formula & space group & case & method & theoretical E$_g$ [eV] & experiment \\
\hline
MgCu$_2$HfTe$_4$ & No. 121 & - & HSE06 & 1.87 & - \\
RbCuC$_2$ & No. 131 & - & HSE06 & 3.24 & - \\
SnSi$_5$ & No. 119 & keeping the GeSi$_5$ lattice & GW (G₀W₀@HSE06) & 0.75 & - \\
Be4SeTe3 & P-4m2 & at 4 GPa & TASK & 2.87 & - \\
ordered In$_{0.5}$Ga$_{0.5}$AlO$_3$ & No. 148 & +1% strain applied along the [0001] axis & HISS & 6.03 & - \\
ordered Mg$_{0.2}$Cd$_{0.8}$Te & No. 119 & -3% biaxial strain in (001), no Poisson relaxation & r2SCANh & 2.15 & - \\
BaO & P63/m & - & LAK & 1.15 & BaO (rocksalt, Fm-3m): band gap 4.0 eV \\
ordered W$_{0.8}$Mo$_{0.2}$C & No. 38 & - & r2SCAN & 0.00 & - \\
Li3SeF & Pm-3m & - & HSE06 & 5.07 & - \\
delafossite CuAlO2 & R-3m & +2% biaxial strain in the (10-10) plane & HSE06 & 3.22 & - \\
Nb3MoCN2 & Imm2 & - & HSE06 & 0.00 & - \\
MgPbSn$_4$Se$_6$ & No. 10 & applied [001]–[010] shear of +2.4% & SCAN & 0.00 & - \\